Simulation summary

Formula	Space group	Functional	Energy of mixing from BaAu2AlSn and SrAu2AlSn in the P4/nmm structure [meV/atom]
Al4Au8Ba3Sn4Sr	I4mm, #107	SOGGA11	-0.114